Computed values

RPBE//r2SCAN+rVV10 run on clean (110) facet of W, reaction C5H13O2Si* + H2O → C5H14O3Si + H* at a full inhibitor layer of trimethoxy(propyl)silane (bound by Si(nPr)(OMe)3 → SiC5H13O2* + CH2O* + ½ H2; 2.0 per nm²), A = 1.48 nm² per cell (remark: r2SCAN+rVV10 missed its lab check on layers' densities and losses; a lower path may exist; other bonds change too; the reference surface relaxed to a lower form) finished: activation energy E_a referenced to the adsorbed state = 1.45 eV, energy of the transition state with respect to the separated reactants = 1.68 eV
r2SCAN run on molybdenum (Mo) [Im-3m, No. 229], equitriaxial tensile stress state (remark: past the first instability in r2SCAN) finished: lowest phonon frequency at 6% mean linear strain (small-supercell wavevectors, translational modes excluded, negative if imaginary) = -0.42 THz, lowest phonon frequency at 8% mean linear strain (small-supercell wavevectors, translational modes excluded, negative if imaginary) = -2.59 THz, lowest phonon frequency at 12% mean linear strain (small-supercell wavevectors, translational modes excluded, negative if imaginary) = -4.14 THz
r2SCAN+rVV10//rev-vdW-DF2 run on atomic Cl adsorbed on Ni-terminated δ-Ni2Si(100) (axes b < a < c) (remark: the same calculation in rev-vdW-DF2 missed its lab check on binding energies) finished: harmonic ΔG_ads at 200 °C, 10 Pa = -2.68 eV, harmonic ΔG_ads at 300 °C, 10 Pa = -2.48 eV, harmonic ΔG_ads at 400 °C, 10 Pa = -2.27 eV
HSE06 + Boltzmann transport with a constant mean free path run on titanium(II) sulfide (TiS) [P-6m2, No. 187], cell and coordinates from the r²SCAN meta-GGA (remark: the same calculation in r2SCAN missed its lab check; a component's sign depends on the scattering that is assumed) finished: initial slope dρ_H/dB of the ordinary Hall resistivity for B ∥ a at 295 K (negative if electron-like) = 53.8 ×10⁻¹⁰ m³/C, ordinary Hall resistivity per unit field ρ_H/B at 295 K for weak B along c (negative for electron-like conduction) = 12.2 ×10⁻¹⁰ m³/C, directionally averaged low-field Hall coefficient R_0 at T = 295 K = 40.0 ×10⁻¹⁰ m³/C
PBEsol run on cubic tantalum monocarbide, oxygen diffusing interstitially, path: the lowest for long-range travel (remark: not checked against measurements) finished: migration barrier at a hydrostatic volumetric strain of -1.5% = 0.849 eV, migration barrier at a hydrostatic volumetric strain of +1.5% = 0.894 eV, migration barrier E_m (ε_biaxial = -2%, (001) plane) = 0.902 eV, migration barrier E_m (ε_biaxial = +2%, (001) plane) = 0.987 eV, E_m under [100] uniaxial stress at -1% strain = 0.884 eV, E_m under [100] uniaxial stress at +1% strain = 0.901 eV
HSE06 run on polar orthorhombic Hf0.5Zr0.5O2 (space group 29) with cation-site Er at 6.25% and compensating O vacancies on 1.56% of the O sublattice, fully relaxed, single Hf15Zr15Er2O63 SQS (remark: not checked against measurements; 4f levels left out) finished: computed band-gap energy (counting any defect levels) = 4.97 eV
HSE06 on r2SCAN geometries run on GaN (hexagonal, P63mc) with 2.78% Mg occupancy on the Ga site (1.2×10²¹ cm⁻³), neutral dopants in a periodic supercell, undoped r2SCAN lattice parameters, without SOC (remark: this method missed its lab check) finished: computed ΔE_g (undoped host, same hole density, jellium background) = -0.039 eV, optical gap widening in a charged cell of the undoped host with as many holes and a uniform negative background = 0.274 eV, optical effective mass m*_opt of the dopant-free host with as many holes and a uniform neutralizing background = 1.27 m_0, unscreened plasma frequency ħω_p (undoped host, same hole density, compensating jellium) = 1.15 eV
CCSD(T)//PBE0-D3(BJ) run on gas-phase reaction GaH2Me → GaHMe + H (remark: not checked against measurements) finished: BDE at 298 K = 341.3 kJ mol⁻¹
PBEsol ΔSCF on r2SCAN+rVV10 geometries run on a-SiO2 (4.1 Si-CH3/nm²), C atom (in a molecule with no bond to the surface; bonded to 3 H and O; one of 3 alike) of intact adsorbed Si(nPr)(OMe)3, adsorbed at a surface density of 0.69 × 10¹⁴ per cm² (remark: its lab check passed, but had no case like this; one small patch, and a learned potential made the glass) finished: C 1s BE (vs. E_vac of the adsorbate-free surface, one-point calibration to experiment) = 291.32 eV
detailed balance with unit sticking on RPBE//rev-vdW-DF2 run on RhF5 adsorbed on the Al/Rh-terminated RhAl(110) surface (remark: the same calculation in rev-vdW-DF2 missed its lab check on binding energies) finished: lg(k_des/s⁻¹) at T = 200 °C = -47.0, lg(k_des/s⁻¹) at T = 300 °C = -36.0, lg(k_des/s⁻¹) at T = 400 °C = -28.2
CCSD(T)//PBE0-D3(BJ) run on gas-phase reaction GeMe3(tBu) → GeHMe3 + Me2C=CH2 (remark: not checked against measurements) finished: ΔH‡ (298 K), one step = 403.7 kJ mol⁻¹
r2SCAN run on beta-silicon nitride, phosphorus–carbon complex (P_Si–C_N), charge +1, Cs symmetry, atom: the defect's P, with 3 N and 1 C as neighbours finished: largest eigenvalue of the on-site force-constant matrix (all other atoms held fixed) = 44.7 eV/Å², on-site force constant along the intermediate principal axis (all other atoms fixed) = 42.8 eV/Å², on-site force constant along the softest direction (all other atoms fixed) = 39.5 eV/Å²
DD-r2SCAN run on diamond-cubic Ge [Fd-3m], Au on Ge's site, net spin 0 μB at charge +1 and 1 μB at charge 0 (remark: the spin is unsure; depends on the cell's size; such values missed their lab check) finished: relaxation energy in charge state +1, from the equilibrium geometry of charge state 0 = 0.03 eV, HR factor, q = +1, starting at the q = 0 geometry = 4.1, effective vibrational energy ħΩ of the charge +1 state along the +1/0 configuration coordinate = 7 meV, relaxation energy in charge state 0, from the equilibrium geometry of charge state +1 = 0.04 eV, HR factor, q = 0, starting at the q = +1 geometry = 4.8, effective vibrational energy ħΩ of the charge 0 state along the +1/0 configuration coordinate = 8 meV
PBEsol run on Ge diffusion along the Σ9 (221)[1-10] symmetric tilt grain boundary in fcc Al (remark: the same calculation in r2SCAN missed its lab check) finished: diffusion barrier of the Ge_AlV_Al pair along [1-10] = 0.17 eV, diffusion barrier of the Ge_AlV_Al pair along [11-4] = 0.38 eV, migration activation energy E_m of interstitial(cy) Ge parallel to [1-10] = 0.33 eV, migration activation energy E_m of interstitial(cy) Ge parallel to [11-4] = 0.62 eV
transition-state theory on HSE06-D3(BJ)//r2SCAN+rVV10 run on hydroxylated monoclinic ZrO2(-111), with 4.5 bridging OH per nm², tricarbonyl(trimethylenemethane)ruthenium adsorbed on a full inhibitor layer of butylphosphonic acid (bound by BuPO3H2 + OH* → PC4H10O3* + H2O; 4.5 per nm²), 1.33 nm² cell (remark: not checked against measurements; the reference layer relaxed to a lower form; with estimated vibrations) finished: Arrhenius desorption activation energy of the intact molecule at 250 °C = 0.48 eV, log10 of the molecular desorption rate constant in s⁻¹ at 150 °C = 11.8, log10 of the molecular desorption rate constant in s⁻¹ at 250 °C = 12.9
r2SCAN run on ferroelectric orthorhombic hafnium dioxide, vacancy–titanium complex (V_Hf–Ti_Hf), in the lowest-energy configuration along its migration path (remark: a rival form or path lies close; not checked against measurements) finished: lowest eigenvalue of the elastic dipole tensor in charge state -4, with the Fermi level at the VBM (positive for lattice expansion) = 4.9 eV, intermediate principal value of the elastic dipole tensor (positive = expansive) for charge state -4, Fermi level at the VBM = 11.8 eV, largest eigenvalue of the defect force-dipole tensor at charge -4, with the Fermi level at the valence band edge (positive when the defect expands the lattice) = 15.9 eV